First-principles data

Calculations on NiAs-type CrSb (P63/mmc) with DFT (PBEsol) yield a total magnetic moment per atom of 1.34 μ_B/atom.
Calculations on Co1 Fe3 Li4 O8 (#166) with DFT-LDA yield a total magnetic moment per atom of 0.19 μ_B/atom.
With DFT (PBE), we obtain for Mn1 O6 Sn1 Ti2 (#146) a total magnetic moment per atom of 0.50 μ_B/atom.
Calculations on SbFeO3 (R3c) (+1% biaxial strain in the (0001) plane, other dimensions held) with revTPSS yield a total magnetic moment per atom of 0.00 μ_B/atom.
Calculations on Gd2 Mg17 Tc4 (#121) with PBE+U yield a total magnetic moment per atom of 0.62 μ_B/atom.
With DFT (PBE), we obtain for B4 Co1 Fe1 Ni2 (#25) ([100]–[010] shear strain: +4.5%) a total magnetic moment per atom of 0.16 μ_B/atom.
Calculations on Eu7 Li8 Sn10 (#65) with PBE+U yield a total magnetic moment per atom of 2.02 μ_B/atom.
With DFT (r2SCAN), we obtain for Hf2VWMn4 (R-3m) (remark: doubtful) a total magnetic moment per atom of 0.08 μ_B/atom.